r2SCAN predicts that a Mn atom occupying a Cu lattice site in CuBS2 in I-42d (1/8 substitution) has a net μ_spin per cell of 4 Bohr magnetons and a maximum spin magnetic moment on a single atom of 3.552 Bohr magnetons. r2SCAN predicts that Zn substituting for Bi (site 2 of 2) in Sr2Bi2O5 in P21/m (1 in 8) has a net μ_spin per cell of 1 Bohr magnetons and a maximum spin magnetic moment on a single atom of 0.391 Bohr magnetons. PBEsol predicts that a S atom occupying a Cl lattice site (site 2 of 2) in NiRb2Cl5 in I4mm (1/20 substitution) has a net μ_spin per cell of 5 Bohr magnetons and a maximum spin magnetic moment on a single atom of 0.656 Bohr magnetons. r2SCAN+rVV10 predicts that a neutral missing In atom in ordered In0.5Al0.5I2 in P2_1/m (24-atom simulation cell) has a net μ_spin per cell of 1 Bohr magnetons and a maximum spin magnetic moment on a single atom of 0.337 Bohr magnetons. PBEsol predicts that a Ta atom occupying a Ga lattice site (4-fold site) in beta-gallium(III) oxide in C2/m (1/16 substitution) (remark: doubtful: the moment doesn't fit the electron count, so bands are partly filled on this k-mesh) has a net μ_spin per cell of 0.889 Bohr magnetons and a maximum spin magnetic moment on a single atom of 0.334 Bohr magnetons. HLE17 predicts that a Mn atom occupying a Sc lattice site in thortveitite-type scandium disilicate (1/6 substitution) has a net μ_spin per cell of 3.999 Bohr magnetons and a maximum spin magnetic moment on a single atom of 3.941 Bohr magnetons. r2SCAN gives a Cd atom occupying an In lattice site (site 1 of 4) in AlIn2P2As in P3m1 (1/16 substitution) (remark: doubtful: the moment doesn't fit the electron count, so bands are partly filled on this k-mesh) a net μ_spin per cell of 0.555 Bohr magnetons and a maximum spin magnetic moment on a single atom of 0.069 Bohr magnetons. PBEsol gives Hg2Cd6PS7 in Cmm2 (mid pair) (remark: doubtful) a net μ_spin per cell of 0.428 Bohr magnetons and a maximum spin magnetic moment on a single atom of 0.080 Bohr magnetons.